Within r2SCAN+rVV10, hexagonal GaTe (#194) (at a temperature of 300 K) is found to have a frequency below which phonons contribute 50% of κ_L of 43 cm⁻¹ and a frequency below which phonons contribute 90% of κ_L of 73 cm⁻¹.
Within r²SCAN, TaN (#109) (at a temperature of 300 K) is found to have a frequency below which phonons contribute 50% of κ_L of 168 cm⁻¹ and a frequency below which phonons contribute 90% of κ_L of 212 cm⁻¹.
Within r2SCAN+U, MoCrSiO6 (#102) (at a temperature of 600 K) is found to have a frequency below which phonons contribute 50% of κ_L of 103 cm⁻¹ and a frequency below which phonons contribute 90% of κ_L of 272 cm⁻¹.
La4N2Te3 (#12) (at a temperature of 600 K) was studied in r2SCAN+rVV10, where its frequency below which phonons contribute 50% of κ_L equals 46 cm⁻¹ and its frequency below which phonons contribute 90% of κ_L equals 333 cm⁻¹.
Within r2SCAN+U, LiInMo3O8 (P3m1) (at 600 K) is found to have a frequency below which phonons contribute 50% of κ_L of 85 cm⁻¹ and a frequency below which phonons contribute 90% of κ_L of 183 cm⁻¹.
Within r²SCAN, 1:2 ordered perovskite Nb2MgBa3O9 (at a temperature of 600 K) is found to have a frequency below which phonons contribute 50% of κ_L of 62 cm⁻¹ and a frequency below which phonons contribute 90% of κ_L of 304 cm⁻¹.
DyPdBi (F-43m) (at 600 K) was studied in r²SCAN, where its frequency below which phonons contribute 50% of κ_L equals 51 cm⁻¹ and its frequency below which phonons contribute 90% of κ_L equals 106 cm⁻¹.
Within r²SCAN, AlB12C2 (Cm) (at 300 K) is found to have a frequency below which phonons contribute 50% of κ_L of 124 cm⁻¹ and a frequency below which phonons contribute 90% of κ_L of 344 cm⁻¹.
Within r²SCAN, orthorhombic MgSiN2 (#33) (at a temperature of 600 K) is found to have a frequency below which phonons contribute 50% of κ_L of 119 cm⁻¹ and a frequency below which phonons contribute 90% of κ_L of 334 cm⁻¹.
Within r2SCAN+rVV10, Ca2KRbSb2 (#99) (at a temperature of 300 K) is found to have a frequency below which phonons contribute 50% of κ_L of 34 cm⁻¹ and a frequency below which phonons contribute 90% of κ_L of 188 cm⁻¹.
Within r2SCAN+U, FeBO3 (Pnma) (at 600 K) is found to have a frequency below which phonons contribute 50% of κ_L of 101 cm⁻¹ and a frequency below which phonons contribute 90% of κ_L of 254 cm⁻¹.
Within r2SCAN+rVV10, InSe3 (#1) (at a temperature of 300 K) is found to have a frequency below which phonons contribute 50% of κ_L of 26 cm⁻¹ and a frequency below which phonons contribute 90% of κ_L of 73 cm⁻¹.